When polar orthorhombic (Pca21) ZrO2 with La on 6.25% of the cation sites and Ta on 6.25% of the cation sites (stress-free, one quasi-random Zr28La2Ta2O64 cell) is calculated with DFT (r2SCAN), the mean static permittivity (at fixed strain) is 28.0, the static permittivity along the long axis a (at fixed strain) is 23.2, the static permittivity along b (at fixed strain) is 30.6 and the static permittivity along the polar axis c (at fixed strain) is 30.1.

We ran HSE06 on r²SCAN geometries on a Ga atom (with a share of the trapped electrons; neighbours O at 1.84, 1.89 and 1.93 Å; nearest metal Ga at 2.49 Å; 1.61 Å from the defect) at an O vacancy (charge 0; the missing O was bonded to 3 Ga; nearest metals Ga at 1.6 Å, Ga at 1.6 Å, Ga at 3.0 Å, Ga at 3.1 Å and Ga at 3.8 Å) in Ga2O3 in the amorphous state (remark: such values missed their lab check; a learned potential made the glass) and found that its quadrupole coupling C_Q of ⁷¹Ga is 18.6 MHz and its field-gradient asymmetry η is 0.75.